First-principles data

Within rev-vdW-DF2//r²SCAN+rVV10, the reaction HfCp2Cl2 → Hf(C5H5)2Cl* + Cl* (HfCp2Cl2 = dichlorobis(cyclopentadienyl)hafnium) on clean c-TaN(100), distorted (supercell area of 1.54 nm²) (remark: r2SCAN+rVV10 missed its lab check on barriers; a structure isn't fully relaxed; its electronic state is in doubt; the ideal slab's distortion is peculiar to this cell) is found to have an activation barrier relative to the adsorbed state of 0.33 eV and a transition-state energy relative to the separated reactants of -1.88 eV. Within r²SCAN+rVV10, the reaction [C6H6N]* + LaCp3 → C5H5* + [C6H6N]La(C5H5)2 (LaCp3 = tris(cyclopentadienyl)lanthanum) at a full inhibitor layer of aniline (bound by aniline + OH* → C6H6N* + H2O; 4.2 per nm²) on amorphous HfO2 with 6.7 OH/nm² (supercell area of 1.19 nm²) (remark: not checked against measurements; one patch of a glass that a learned potential made) is found to have an adsorbed-product state energy with respect to the isolated reactants of 0.43 eV and a reaction energy from the separated reactants to the separated products of 1.89 eV. Within transition-state theory on rev-vdW-DF2//r²SCAN+rVV10, (cyclopentadienyl)tris(dimethylamido)hafnium adsorbed on a full inhibitor layer of hexanethiol (bound by HexSH → C6H13S* + ½ H2; 6.1 per nm²) on clean W(110) (in-plane cell area 1.48 nm², pressure of the gas 10 Pa) (remark: not checked against measurements; with estimated vibrations) is found to have a lg θ_eq for molecular adsorption at 250 °C, with no reactions considered of -11.3. Within transition-state theory on HSE06-D3(BJ)//r²SCAN+rVV10, the reaction Ru(EtCp)2 → RuC14H17* + H* (Ru(EtCp)2 = bis(ethylcyclopentadienyl)ruthenium) at a full inhibitor layer of (dimethylamino)trimethylsilane (bound by SiMe3(NMe2) → SiC3H9* + C2H6N*; 0.7 per nm²) on dehydrated surface of amorphous SiO2 bearing strained, exposed Si centers and 1.4 free OH groups per square nanometer (in-plane cell area 1.45 nm², pressure of the gas 10 Pa) (remark: not checked against measurements; an unconfirmed saddle; one patch of a glass that a learned potential made; the slab has a lower form; with estimated vibrations) is found to have an Arrhenius activation energy referenced to the adsorbed state at 250 °C of 2.03 eV, a log10[k(250 °C)/s⁻¹] for the adsorbed precursor state reacting of -8.5, a base-10 logarithm of the reverse rate coefficient in s⁻¹ at 250 °C of 1.1 and a log10 of the gross forward rate per site in s⁻¹ at 250 °C, not corrected for the reverse reaction of -12.5.